DFT results

Ni-site Pt in amorphous Ni<sub>50</sub>Ta<sub>50</sub>, site-averaged / r²SCAN (remark: a learned potential made the glass) / Bader charge of Pt -1.54 e / Bader volume of Pt 19.5 Å³ / magnetic moment of Pt 0 μB / distance from Pt to its nearest atom 2.48 Å
uncovered (111) face of platinum, surface Pt atom (bonded to 9 Pt, and to F of the adsorbate; 0.1 Å above the adsorbate-free surface's top heavy atom; one of 2 alike) beside reacted NF3 (split into FN (on Pt) and 2 × F (on Pt)), θ = 0.94 nm⁻² / r2SCAN on r2SCAN+rVV10 geometries (remark: other products may be lower) / Bader charge of Pt (ground state) 0.31 e / Bader charge of Pt (with the core hole, counting its charge) 0.29 e
MoP in P-6m2, Pt migration by the vacancy mechanism, on Mo's site, paired with a vacancy of Mo / r²SCAN (remark: a structure wasn't relaxed in its final electronic state) / Bader charge of Pt (at the transition state) -0.41 e / magnetic moment of Pt (at the transition state) 0.03 μB / relaxation volume (at the transition state) 7.1 Å³ / shortest Pt-P distance (at the transition state) 2.30 Å / shortest Pt-Mo distance (at the transition state) 2.79 Å